H interstitial at a threading edge dislocation in GaN [P63mc] (Burgers vector 1/3⟨11-20⟩, line along [0001], glide plane (1-100), core structure: 8 ring, one defect per 10.4 Å of line) was studied in r2SCAN, where its shortest bond length of H at the dislocation core in the +1 charge state equals 1.03 angstrom, its net atomic charge of H at the dislocation core from Löwdin population analysis, charge state +1 equals 0.30 e, its distance of the lowest-energy site from the dislocation core centre, charge state +1 equals 1.8 angstrom and its percentage excess in Voronoi volume, in the pristine core, at its preferred site in charge state +1 equals 9.9 %.